crystal, space group, system, theory, result
Ti2SrBaO6, "P4mm, tetragonal", "+1.6% equibiaxial strain in (001), other strain components zero", GGA-PBEsol, "strain energy E_s 7.510 meV atom⁻¹; average in-plane normal stress (+ tensile, − compressive) 6.290 GPa"
Ag2ZnSnSTe3, Cm, -2% biaxial strain in the (001) plane, PET-MAD-S 1.6+D3(BJ) (machine-learned potential), "strain energy E_s 3.484 meV atom⁻¹; average in-plane normal stress (+ tensile, − compressive) -0.982 GPa"
Sc5Co4Ga, P4/mmm, "+2.4% uniaxial strain along [100], other dimensions held", SevenNet-l3i5 (machine-learned potential), "strain energy E_s 4.433 meV atom⁻¹; uniaxial stress (+ tensile, − compressive) 3.614 GPa"
Ni5Pd4PtFe2, "Pm, monoclinic", ε_biax = +0.75% in the (001) plane, MACE-MPA-0 (machine-learned potential), "strain energy E_s 1.347 meV atom⁻¹; average in-plane normal stress (+ tensile, − compressive) 2.171 GPa"
Sn5SiGe6, "P3m1, trigonal", ε_biax = -1% in the (0001) plane, GFN1-xTB (tight binding), "strain energy E_s 1.998 meV atom⁻¹; average in-plane normal stress (+ tensile, − compressive) -1.109 GPa"
Al2CoPd6, "Fmmm, orthorhombic", "+2% equibiaxial strain in (001), other strain components zero", PET-OMat-S (machine-learned potential), "strain energy E_s 11.44 meV atom⁻¹; average in-plane normal stress (+ tensile, − compressive) 5.960 GPa"
AuYO2, "P63/mmc, hexagonal", ε_biax = -0.5% in the (0001) plane, CHGNet 0.3.0+D3(BJ) (machine-learned potential), "strain energy E_s 0.330 meV atom⁻¹; average in-plane normal stress (+ tensile, − compressive) -0.657 GPa"
Sn3Rh6SrAs, "P-6m2, hexagonal", shear strain of +4.5% between the [11-20] and [1-100] directions, PET-OMAD-S (machine-learned potential), strain energy E_s 6.380 meV atom⁻¹; shearing stress (τ) 2.571 GPa